First-principles data

amorphous Ga-Zn oxide (Ga:Zn = 1:5), Zn atom (bonded to 4 O; 3.17 Å from the defect) at an O vacancy (charge +2; the missing O was bonded to 1 Ga and 2 Zn; nearest metals Ga at 1.8 Å, Zn at 2.1 Å, Zn at 2.5 Å, Zn at 3.2 Å and Zn at 3.6 Å) by LAK on r2SCAN geometries (remark: such values missed their lab check; a learned potential made the glass) => C_Q (e²qQ/h) of ⁶⁷Zn -23.3 MHz